1. Rb2CuCoCl6 [C2/m]: r2SCAN+U shifted to the HSE06 gap index of refraction for 589 nm light polarized perpendicular to the bc-plane 1.96, b-axis refractive index at 589 nm 2.35, n (E ∥ c, λ = 589 nm) 2.35
2. AuInSnSe<sub>3</sub> (gold indium tin selenide) [Cmcm, No. 63]: r2SCAN+rVV10 E<sub>f</sub> -0.4 eV per atom
3. cubic CsPbCl3 [Pm-3m]: r2SCAN+rVV10 shifted to the HSE06 gap long-wavelength refractive index 1.93, electronic dielectric constant 3.71, real refractive index (589 nm) 2.04, lowest photon energy with direct absorption coefficient α<sub>dir</sub> ≥ 1 μm⁻¹ 2.68 eV, computed absorption onset relative to the band gap 0.03 eV, lowest photon energy with direct absorption coefficient α<sub>dir</sub> ≥ 10 μm⁻¹ 3.56 eV
4. CsSrNbSe4 [P21/m]: r2SCAN + SOC spin splitting of the valence band 0.00 meV, coefficient α of the SOC-induced valence-band spin splitting 0.00 eV Å, conduction band spin-splitting energy 0.00 meV, conduction-band spin-splitting coefficient α 0.00 eV Å